With r2SCAN+rVV10, we obtain for the reaction CH3* + H* → CH4(g) (recombinative desorption) at two top atoms that face each other across a trough (Ge-CH3 and Ge-H) on otherwise H-passivated Si(110) surface (1.25 nm² surface cell) (remark: not checked against measurements; a state with two lone dangling bonds may have a lower, spin-polarized form) a ΔE to the non-interacting products (reaction energy) of 1.29 eV, an energy change of reaction up to the adsorbed products of 1.19 eV and a desorption energy E_des (gaseous product) of 0.10 eV.
Calculations on a loss peak (mostly the O-H stretch of weakly hydrogen-bonded OH bonded to two Zn) in the infrared difference spectrum (after less before, reacting groups only, field normal to the surface, 20 cm-1 line width) of the step O-HfCl3* + H2O → O-HfCl2(OH)* + HCl (earlier: HfCl4 binds at O-H and loses Cl as HCl) on amorphous InGaZnO4 with 6.9 OH/nm² (cell area 1.2 nm²) with r2SCAN+rVV10 (remark: such values missed their lab check in r2SCAN+rVV10; one small patch, and a learned potential made the glass; other bonds also changed, which the equation doesn't show; the product may have lower forms) yield a harm. freq. of 3725 cm-1.